1. Nb (niobium metal) (Im3̄m, #229), freestanding 1.83 nm (100) film, 11-atomic-layer-thick film: r2SCAN (remark: this method missed its lab check on elements' work functions) work function 3.50 eV
2. W lattice-matched in-plane to an Zn(0001) substrate, 2 ML coverage: r2SCAN+rVV10 work function 5.73 eV, shortest distance from the first layer to substrate Zn 2.79 Å, Bader charge per atom of the first layer 0.08 e, magnitude of the top layer's Hirshfeld spin moment per atom 0.00 μB, top layer's d-band centre relative to the Fermi level 0.05 eV
3. atomic phosphorus overlayer on the Mo/Si-terminated tetragonal MoSi₂(110) surface, A = 1.25 nm²: rev-vdW-DF2 work function (0.8 per nm²) 4.64 eV, mean Bader charge per adsorbate (0.8 per nm²) -1.11 e, work function (2.4 per nm²) 4.95 eV, mean Bader charge per adsorbate (2.4 per nm²) -1.09 e, work function (5.6 per nm²) 5.62 eV, mean Bader charge per adsorbate (5.6 per nm²) -0.99 e
4. clean (110) surface of aluminum, cell area 0.90 nm²: rev-vdW-DF2//r2SCAN+rVV10 work function 4.26 eV
5. F/Ir(111) adlayer system with atomic F, A = 1.03 nm²: rev-vdW-DF2 work function (13.6 per nm²) 8.56 eV, mean Bader charge per adsorbate (13.6 per nm²) -0.44 e, work function (15.5 per nm²) 8.76 eV, mean Bader charge per adsorbate (15.5 per nm²) -0.43 e, work function (17.4 per nm²) 8.69 eV, mean Bader charge per adsorbate (17.4 per nm²) -0.43 e
6. CN adlayer/TiSi(210) (Si-terminated, b < c < a), A = 0.97 nm²: rev-vdW-DF2 (remark: at best metastable in rev-vdW-DF2; a forced packing, past saturation) work function (13.3 per nm²) 8.27 eV, mean Bader charge per adsorbate (13.3 per nm²) -0.94 e
7. an adlayer of NO on Mo(321), 1.11 nm² cell: rev-vdW-DF2 (remark: the surface itself rearranges; lies above a mixture of thinner and denser layers in rev-vdW-DF2) work function (14.4 per nm²) 6.49 eV, mean Bader charge per adsorbate (14.4 per nm²) -0.82 e
8. initially bare W(110), after adsorbing 21.2 F per nm², 0.85 nm² cell: RPBE//r2SCAN+rVV10 (remark: a rebuilt layer, which a real surface needn't reach; r2SCAN+rVV10 missed its lab check on level shifts) work function 5.36 eV, change in work function from the unmodified surface 0.71 eV